Calculated properties

intermetallic GdGa (space group Cmcm, No. 63) by DFT-PBEsol → longest distance from Gd to its first shell of neighbours 3.162 Å
Na2La2SbCl5 (space group I4/mmm, No. 139), at 6 gigapascals by PBE+D3(BJ) → lattice constant a 5.763 Å, lattice constant c 16.63 Å, density 3.744 g/cm³, mean distance to the nearest neighbour 2.777 Å, shortest distance from Na to its first shell of neighbours 2.959 Å, longest distance from Na to its first shell of neighbours 3.355 Å
orthorhombic NiGe (space group Pnma, No. 62), +2% equibiaxial strain in (001) by vdW-DF-C09 → density of states within about 0.2 eV of the Fermi level 0.297 states/eV per atom, energy relative to the unstrained cell 7.534 meV/atom, mean in-plane stress, positive in tension 4.534 GPa
magnesium aluminum titanium oxide MgAl2TiO6 (space group P4/mmm, No. 123) by MACE-MPA-0 (machine-learned potential) (remark: without LO-TO splitting) → top optical phonon 856 cm-1
intermetallic LaIn2Sn (space group P4/mmm, No. 123) by MACE-MPA-0 (machine-learned potential) → volume 28 Å³/atom
HfSi5N8 (space group Pm) by GFN1-xTB (tight binding) (remark: doubtful) → mean electron mass 6.01 m_e
GePbCSn (space group P3m1, No. 156), +3% equibiaxial strain in (0001) by DFT-PBE (remark: doubtful) → mean Fermi velocity 3.446 10⁵ m/s
HfSi2N4 (space group Imma), on the lattice of GeSi2N4 by r2SCAN+rVV10 → hole mass (harmonic mean over directions) 0.619 m_e